{"compound": "Ti₂CSn MAX phase", "method": "DFT (PBE)", "density of states within about 0.2 eV of the Fermi level [states/eV per atom]": 0.470}
{"compound": "ZrTiN₂", "space_group": "P4/mmm, no. 123", "system": "+2.4% biaxial strain in the (001) plane", "method": "DFT (PBE)", "density of states within about 0.2 eV of the Fermi level [states/eV per atom]": 0.451, "mean Fermi velocity [10⁵ m/s]": 6.840, "energy relative to the unstrained cell [meV/atom]": 19.80, "mean in-plane stress, positive in tension [GPa]": 11.91}
{"compound": "BaSrTiRuO6", "space_group": "P4mm", "system": "-2.25% biaxial strain in the (110) plane", "method": "DFT (PBE)", "density of states within about 0.2 eV of the Fermi level [states/eV per atom]": 0.383, "energy relative to the unstrained cell [meV/atom]": 14.32, "mean in-plane stress, positive in tension [GPa]": -8.050}
{"compound": "Fe₃Zn₄", "space_group": "C2/m, no. 12", "method": "DFT (PBEsol)", "density of states within about 0.2 eV of the Fermi level [states/eV per atom]": 0.609, "spin polarisation near the Fermi level [%]": -34.12, "largest spin moment on one atom [μB]": 2.241}
{"compound": "InAuO", "space_group": "Cmme", "system": "at 12 GPa", "method": "PBE+D3", "density of states within about 0.2 eV of the Fermi level [states/eV per atom]": 0.125}
{"compound": "beta-divanadium hydride", "space_group": "C2/m, no. 12", "method": "r2SCAN meta-GGA", "density of states within about 0.2 eV of the Fermi level [states/eV per atom]": 0.705, "mean Fermi velocity [10⁵ m/s]": 3.475}
{"compound": "anti-NiAs-type niobium nitride", "method": "DFT (PBE)", "density of states within about 0.2 eV of the Fermi level [states/eV per atom]": 0.205, "mean Fermi velocity [10⁵ m/s]": 4.495, "energy relative to the WC type structure [meV/atom]": 22.13}
{"compound": "platinum", "space_group": "Fm-3m, no. 225", "method": "DFT (PBE)", "density of states within about 0.2 eV of the Fermi level [states/eV per atom]": 1.893, "mean Fermi velocity [10⁵ m/s]": 4.004, "shear modulus (Hill average) [GPa]": 54.63, "Young's modulus (Hill average) [GPa]": 152.6, "elastic constant C11 [GPa]": 302.5, "elastic constant C12 [GPa]": 218.0, "observed": "shear modulus = 60.9 GPa (fcc), Young's modulus = 170 GPa (fcc), C11 = 346.7 GPa (fcc, 298 K), C12 = 250.7 GPa (fcc, 298 K)"}
{"compound": "1T-titanium diselenide", "system": "at 2 GPa", "method": "DFT-LDA", "density of states within about 0.2 eV of the Fermi level [states/eV per atom]": 0.322, "mean Fermi velocity [10⁵ m/s]": 4.710}
{"compound": "Sn₂Si₃Ge₅", "space_group": "Cm, no. 8", "system": "+2.4% biaxial strain in the (100) plane, other dimensions held", "method": "DFT (PBE)", "remark": "doubtful", "density of states within about 0.2 eV of the Fermi level [states/eV per atom]": 0.023}
{"compound": "B2 RhAl", "space_group": "Pm-3m", "method": "RPBE", "density of states within about 0.2 eV of the Fermi level [states/eV per atom]": 0.289}
{"compound": "SnHgSe2", "space_group": "P-6m2", "method": "PBE+D3(BJ)", "remark": "doubtful", "density of states within about 0.2 eV of the Fermi level [states/eV per atom]": 0.058}
{"compound": "SnHgSeTe", "space_group": "R3m, no. 160", "method": "r2SCAN meta-GGA", "density of states within about 0.2 eV of the Fermi level [states/eV per atom]": 0.412, "mean Fermi velocity [10⁵ m/s]": 6.743}
{"compound": "Nb₃VCN₃", "space_group": "Pmm2, no. 25", "system": "+1% uniaxial strain along [010]", "method": "DFT (PBE)", "density of states within about 0.2 eV of the Fermi level [states/eV per atom]": 0.567, "energy relative to the unstrained cell [meV/atom]": 1.685, "uniaxial stress, positive in tension [GPa]": 5.440}
{"compound": "hafnium dihydride", "space_group": "I4/mmm, no. 139", "system": "on the lattice of TiH2", "method": "DFT (PBEsol)", "density of states within about 0.2 eV of the Fermi level [states/eV per atom]": 0.199}
{"compound": "Pb₂FeI₆", "space_group": "Fm-3m, no. 225", "method": "DFT (PBE)", "remark": "doubtful", "density of states within about 0.2 eV of the Fermi level [states/eV per atom]": 0.305}
{"compound": "TaNbN₂", "space_group": "P-3m1, no. 164", "method": "DFT (PBEsol)", "density of states within about 0.2 eV of the Fermi level [states/eV per atom]": 0.495}
{"compound": "monoclinic tantalum ditelluride", "space_group": "C2/m, no. 12", "system": "-2% uniaxial strain along [100]", "method": "DFT-LDA", "density of states within about 0.2 eV of the Fermi level [states/eV per atom]": 0.360}
{"compound": "BaSrSi₄", "space_group": "I-4m2, no. 119", "system": "-1.5% biaxial strain in the (001) plane", "method": "DFT (PBEsol)", "density of states within about 0.2 eV of the Fermi level [states/eV per atom]": 0.281, "energy relative to the unstrained cell [meV/atom]": 3.838, "mean in-plane stress, positive in tension [GPa]": -1.785}
{"compound": "L12 Fe3Ni", "space_group": "Pm-3m", "method": "r2SCAN+rVV10", "density of states within about 0.2 eV of the Fermi level [states/eV per atom]": 0.925, "spin polarisation near the Fermi level [%]": -76.30, "largest spin moment on one atom [μB]": 2.669}
{"compound": "HfNbCN", "space_group": "R3m, no. 160", "method": "r2SCAN meta-GGA", "density of states within about 0.2 eV of the Fermi level [states/eV per atom]": 0.325, "mean Fermi velocity [10⁵ m/s]": 6.702}
{"compound": "Pb₂Sn₂O₅Te", "space_group": "I422, no. 97", "system": "at 2 GPa", "method": "LAK", "density of states within about 0.2 eV of the Fermi level [states/eV per atom]": 0.131}
{"compound": "TiCoNiSi₆", "space_group": "P3m1, no. 156", "system": "+2% uniaxial strain along [1-100], other dimensions held", "method": "DFT (PBE)", "remark": "doubtful: the average over energy may be far from the value at the Fermi level itself, and can even change the other way", "density of states within about 0.2 eV of the Fermi level [states/eV per atom]": 0.263}
{"compound": "LiCa2InO4", "space_group": "P4/mmm", "method": "DFT (PBE)", "density of states within about 0.2 eV of the Fermi level [states/eV per atom]": 0.116}